At the DFT-r2SCAN level, WSi₂ (C11b), (114)[11̄0] symmetric tilt GB, S on W site (solute coverage of one atom per 0.82 nm²) (remark: not checked against measurements; a lower, rearranged form isn't counted) shows a Rice-Wang change in the work of separation per solute atom (negative if embrittling) (solute at its most stable site on either fracture surface) of -2.84 eV, a change in the work of separation per area (solute at its most stable site on either fracture surface) of -0.56 J/m² and a free-surface segregation energy from a substitutional site in bulk WSi2 (negative if bound) (solute at its most stable site on either fracture surface) of -5.11 eV.
According to DFT-r2SCAN, an interstitial N at the Σ5 symmetric tilt grain boundary (210)[001] in Al₃Sc with the L12 (Cu3Au) structure (solute coverage of one atom per 1.12 nm²) (remark: not checked against measurements) has a Rice-Wang change in the work of separation per solute atom (negative if embrittling) (solute at its most stable site on either fracture surface) of -0.65 eV, a change in the work of separation per area (solute at its most stable site on either fracture surface) of -0.09 J/m² and a free-surface segregation energy from an interstitial site in bulk Al3Sc (negative if bound) (solute at its most stable site on either fracture surface) of -1.40 eV.
According to RPBE, C solute atom in the Σ9 (114)/[11̄0] symmetric tilt GB of face-centred cubic Ir (solute coverage of one atom per 1.25 nm²) (remark: only its sign in r2SCAN was checked against measurements; the parted cell's thin grains changed as it relaxed) has a Rice-Wang change in the work of separation per solute atom (negative if embrittling) (solute left where the cleavage finds it) of -0.80 eV.
At the DFT-PBEsol level, hcp Ru (101̄2)[12̄10] symmetric tilt grain boundary containing Sc (solute coverage of one atom per 0.69 nm²) (remark: only its sign in r2SCAN was checked against measurements) shows a Rice-Wang change in the work of separation per solute atom (negative if embrittling) (solute at its most stable site on either fracture surface) of -1.33 eV.
According to RPBE, Mn at the Σ5 (001) twist grain boundary in fcc Cu (solute coverage of one atom per 0.64 nm²) (remark: only its sign in r2SCAN was checked against measurements) has a Rice-Wang change in the work of separation per solute atom (negative if embrittling) (solute at its most stable site on either fracture surface) of 0.23 eV.
According to DFT-PBEsol, Si occupying Cu sites at the (211) twin boundary of θ-CuAl₂ (solute coverage of one atom per 0.74 nm²) (remark: not checked against measurements) has a Rice-Wang change in the work of separation per solute atom (negative if embrittling) (solute at its most stable site on either fracture surface) of -0.58 eV.
At the RPBE level, O at the coincidence boundary between Ru (0001) and WC-prototype TaN (0001) terminated by Ta (areal solute density 1/1.01 nm⁻², commensurate 16:13 surface cells, θ = 13.9°, ε(TaN) = 2.2%, 2.2%) (remark: the same calculation in r2SCAN missed its lab check; an idealized interface, with no sites tried inside the TaN; the conductor would break within itself first) shows a Rice-Wang change in the work of separation per solute atom (negative if embrittling) (solute on the Ru fracture surface) of -0.66 eV.
According to DFT-r2SCAN, the NiAl(110)/O-terminated α-quartz SiO₂(0001) coincidence interface with Cu substituted on Al sites (areal solute density 1/1.74 nm⁻², commensurate 15:8 surface cells, θ = 30°, ε(SiO₂) = 2.9%, 0.8%) (remark: this method missed its lab check; an idealized interface, with no sites tried inside the SiO2; the partner has distorted; the conductor would break within itself first; the fracture surfaces are metastable; the bare oxygen-rich face may have a lower form) has a Rice-Wang change in the work of separation per solute atom (negative if embrittling) (solute on the NiAl fracture surface) of -0.71 eV and a change in the work of separation per area (solute on the NiAl fracture surface) of -0.07 J/m².
At the DFT-r2SCAN level, oxygen at the coherent Ir(111)//Ru(0001) interphase boundary (0.77 nm² of interface per solute atom, supercell with 1:1 surface cells, rotation angle 0°, in-plane strains in Ru of 0.5% and 0.5%) (remark: this method missed its lab check; an idealized interface, with no sites tried inside the Ru; the conductor would break within itself first) shows a Rice-Wang change in the work of separation per solute atom (negative if embrittling) (solute on the Ir fracture surface) of -3.03 eV and a change in the work of separation per area (solute on the Ir fracture surface) of -0.63 J/m².
At the DFT-PBEsol level, silicon at the coincidence-lattice interface of aluminum (111) with the titanium-terminated (111) face of TiN (areal solute density 1/0.90 nm⁻², commensurate 13:12 surface cells, θ = 16.1°, ε(TiN) = -1.7%, -1.7%) (remark: the same calculation in r2SCAN missed its lab check; an idealized interface, with no sites tried inside the TiN; the fracture surfaces are metastable; the conductor would break within itself first) shows a Rice-Wang change in the work of separation per solute atom (negative if embrittling) (solute on the Al fracture surface) of 0.35 eV.
At the DFT-PBEsol level, N at the Cu(111)/TaN(0001) coincidence interface with Ta-terminated WC-type TaN (areal solute density 1/0.66 nm⁻², commensurate 4:3 surface cells, θ = 30°, ε(TaN) = -0.6%, -0.6%) (remark: the same calculation in r2SCAN missed its lab check; an idealized interface, with no sites tried inside the TaN; the conductor would break within itself first) shows a Rice-Wang change in the work of separation per solute atom (negative if embrittling) (solute on the Cu fracture surface) of 1.99 eV.
According to DFT-PBEsol, P at the Σ5 (001) twist grain boundary in fcc Rh (one solute atom per 0.72 nm²) (remark: only its sign in r2SCAN was checked against measurements) has a Rice-Wang change in the work of separation per solute atom (negative if embrittling) (solute at its most stable site on either fracture surface) of -1.36 eV.
At the DFT-r2SCAN level, Cu at the Σ11 (332) symmetric tilt grain boundary about [11̄0] in bcc Mo (solute coverage of one atom per 0.93 nm²) (remark: only its sign was checked against measurements) shows a Rice-Wang change in the work of separation per solute atom (negative if embrittling) (solute at its most stable site on either fracture surface) of -0.29 eV and a change in the work of separation per area (solute at its most stable site on either fracture surface) of -0.05 J/m².
According to DFT-PBEsol, substitutional P on the Al sublattice at the Σ7 (321)/[1̄11] STGB in CsCl-type RuAl (solute coverage of one atom per 1.00 nm²) (remark: not checked against measurements) has a Rice-Wang change in the work of separation per solute atom (negative if embrittling) (solute at its most stable site on either fracture surface) of -0.12 eV.
At the DFT-PBEsol level, the (101) twin boundary in MnP-type NiSi with interstitial O (solute coverage of one atom per 1.01 nm²) (remark: not checked against measurements; the fracture surfaces are metastable) shows a Rice-Wang change in the work of separation per solute atom (negative if embrittling) (solute left where the cleavage finds it) of -1.59 eV.
According to RPBE, ruthenium at the coincidence-lattice interface of copper (111) with the titanium-terminated (111) face of TiN (areal solute density 1/0.66 nm⁻², commensurate 4:3 surface cells, θ = 30°, ε(TiN) = -2.4%, -2.4%) (remark: the same calculation in r2SCAN missed its lab check; an idealized interface, with no sites tried inside the TiN; the conductor would break within itself first) has a Rice-Wang change in the work of separation per solute atom (negative if embrittling) (solute on the Cu fracture surface) of 1.03 eV.
According to DFT-r2SCAN, interstitial H at the Σ9 (221)[1-10] symmetric tilt grain boundary in CsCl-type NiAl (one solute atom per 0.74 nm²) (remark: not checked against measurements; the cut leaves faces that lie above the crystal's plain ones) has a Rice-Wang change in the work of separation per solute atom (negative if embrittling) (solute at its most stable site on either fracture surface) of -0.93 eV, a change in the work of separation per area (solute at its most stable site on either fracture surface) of -0.20 J/m² and a free-surface segregation energy from an interstitial site in bulk NiAl (negative if bound) (solute at its most stable site on either fracture surface) of -1.50 eV.
According to DFT-r2SCAN, interstitial N at the coincidence interface of Al3Sc(111) with Si-terminated 3C-SiC(111) (areal solute density 1/1.16 nm⁻², commensurate 4:13 surface cells, θ = 13.9°, ε(SiC) = 4.1%, 4.1%) (remark: this method missed its lab check; an idealized interface, with no sites tried inside the SiC; the conductor would break within itself first; includes a transfer of charge that parted faces wouldn't have) has a Rice-Wang change in the work of separation per solute atom (negative if embrittling) (solute on the SiC fracture surface) of 1.58 eV and a change in the work of separation per area (solute on the SiC fracture surface) of 0.22 J/m².
According to RPBE, Ag at the coincidence interface of Cu(111) with Si-terminated 3C-SiC(111) (one solute atom per 0.72 nm², matched at 13:9 surface cells, rotated by 13.9°, SiC strained by -1.4% and -1.4%) (remark: the same calculation in r2SCAN missed its lab check; an idealized interface, with no sites tried inside the SiC; the conductor would break within itself first; includes a transfer of charge that parted faces wouldn't have) has a Rice-Wang change in the work of separation per solute atom (negative if embrittling) (solute on the SiC fracture surface) of -0.62 eV.
At the DFT-PBEsol level, Pd-segregated Cu(111)/Ru(0001) coincidence interface (0.72 nm² of interface per solute atom, supercell with 13:12 surface cells, rotation angle 16.1°, in-plane strains in Ru of -2.7% and -2.7%) (remark: the same calculation in r2SCAN missed its lab check; an idealized interface, with no sites tried inside the Ru; the conductor would break within itself first) shows a Rice-Wang change in the work of separation per solute atom (negative if embrittling) (solute on the Ru fracture surface) of 0.72 eV.
According to DFT-r2SCAN, CoSi₂ (fluorite, C1), Σ11 (113)[11̄0] symmetric tilt GB, Sn on Co site (solute coverage of one atom per 0.94 nm²) (remark: not checked against measurements; the host has moments that may be an artifact; the fracture surfaces are metastable) has a Rice-Wang change in the work of separation per solute atom (negative if embrittling) (solute at its most stable site on either fracture surface) of -3.45 eV, a change in the work of separation per area (solute at its most stable site on either fracture surface) of -0.59 J/m² and a free-surface segregation energy from a substitutional site in bulk CoSi2 (negative if bound) (solute at its most stable site on either fracture surface) of -4.41 eV.
According to RPBE, W at the coincidence interface of Mo(110) with Si-terminated 3C-SiC(111) (one solute atom per 0.84 nm², matched at 6:5 surface cells, rotated by 19.5°, SiC strained by 2.3% and 0.2%) (remark: the same calculation in r2SCAN missed its lab check; an idealized interface, with no sites tried inside the SiC; includes a transfer of charge that parted faces wouldn't have) has a Rice-Wang change in the work of separation per solute atom (negative if embrittling) (solute on the SiC fracture surface) of 2.10 eV.
At the DFT-PBEsol level, Sb on a Si site at the Σ5 (310)[001] symmetric tilt grain boundary of CaF2-type NiSi₂ (solute coverage of one atom per 0.92 nm²) (remark: not checked against measurements; the fracture surfaces are metastable; the cut leaves faces that lie above the crystal's plain ones) shows a Rice-Wang change in the work of separation per solute atom (negative if embrittling) (solute at its most stable site on either fracture surface) of -1.71 eV.
At the DFT-PBEsol level, silicon at the coincidence-lattice interface of iridium (111) with the nitrogen-terminated (111) face of TiN (areal solute density 1/1.02 nm⁻², commensurate 16:13 surface cells, θ = 13.9°, ε(TiN) = 0.8%, 0.8%) (remark: the same calculation in r2SCAN missed its lab check; an idealized interface, with no sites tried inside the TiN) shows a Rice-Wang change in the work of separation per solute atom (negative if embrittling) (solute on the Ir fracture surface) of -0.08 eV.
At the DFT-PBEsol level, S substituting for Al at the coincidence interface of RuAl(110) with Si-terminated 3C-SiC(111) (areal solute density 1/1.64 nm⁻², commensurate 13:20 surface cells, θ = 16.1°, ε(SiC) = 0.8%, -1.3%) (remark: the same calculation in r2SCAN missed its lab check; an idealized interface, with no sites tried inside the SiC) shows a Rice-Wang change in the work of separation per solute atom (negative if embrittling) (solute on the RuAl fracture surface) of -0.41 eV.
According to DFT-PBEsol, P at the coincidence interface of Cu(111) with Ta-terminated trigonal Ta2N(0001) (one solute atom per 0.72 nm², matched at 13:9 surface cells, rotated by 13.9°, Ta2N strained by -1.2% and -1.2%) (remark: the same calculation in r2SCAN missed its lab check; an idealized interface, with no sites tried inside the Ta2N; the conductor would break within itself first) has a Rice-Wang change in the work of separation per solute atom (negative if embrittling) (solute on the Cu fracture surface) of 0.00 eV.
According to RPBE, Cd solute atom in the Σ9 (221)/[11̄0] symmetric tilt GB of face-centred cubic Al (solute coverage of one atom per 0.96 nm²) (remark: only its sign in r2SCAN was checked against measurements) has a Rice-Wang change in the work of separation per solute atom (negative if embrittling) (solute at its most stable site on either fracture surface) of -0.62 eV.
According to DFT-r2SCAN, O in bcc W at the Σ = 3 symmetric tilt boundary, GB plane (112), rotation axis [11̄0] (solute coverage of one atom per 0.74 nm²) (remark: only its sign was checked against measurements) has a Rice-Wang change in the work of separation per solute atom (negative if embrittling) (solute left where the cleavage finds it) of -3.67 eV and a change in the work of separation per area (solute left where the cleavage finds it) of -0.80 J/m².
According to DFT-PBEsol, C impurity at the coincidence-matched Cu(111)/Ta(110) (bcc) heterointerface (0.78 nm² of interface per solute atom, supercell with 14:10 surface cells, rotation angle 10.2°, in-plane strains in Ta of 3.1% and -2.7%) (remark: the same calculation in r2SCAN missed its lab check; an idealized interface, with no sites tried inside the Ta; the conductor would break within itself first) has a Rice-Wang change in the work of separation per solute atom (negative if embrittling) (solute on the Ta fracture surface) of -0.46 eV.
At the RPBE+D4 level, interstitial O at the coincidence interface of Al3Sc(111) with two sheets of graphene (one solute atom per 0.87 nm², matched at 3:16 surface cells, rotated by 30°, graphene strained by 1.8% and 1.8%) (remark: the same calculation in r2SCAN missed its lab check; an idealized interface, with no sites tried inside the graphene) shows a Rice-Wang change in the work of separation per solute atom (negative if embrittling) (solute on the Al3Sc fracture surface) of -0.01 eV.
At the DFT-PBEsol level, interstitial N at the coincidence interface of Si-terminated NiSi2(111) with Ti-terminated TiN(111) (areal solute density 1/0.88 nm⁻², commensurate 7:12 surface cells, θ = 10.9°, ε(TiN) = -2.8%, -2.8%) (remark: the same calculation in r2SCAN missed its lab check; an idealized interface, with no sites tried inside the TiN; the conductor would break within itself first) shows a Rice-Wang change in the work of separation per solute atom (negative if embrittling) (solute on the NiSi2 fracture surface) of 1.48 eV.
According to RPBE+D4, S substituting for Si at the coincidence interface of B20 CoSi(001) with two sheets of graphene (one solute atom per 0.77 nm², matched at 4:15 surface cells, rotated by 15°, graphene strained by 0.8% and -3%) (remark: the same calculation in r2SCAN missed its lab check; an idealized interface, with no sites tried inside the graphene; the interface was relaxed in a higher electronic state; the host has moments that may be an artifact) has a Rice-Wang change in the work of separation per solute atom (negative if embrittling) (solute on the CoSi fracture surface) of -0.06 eV.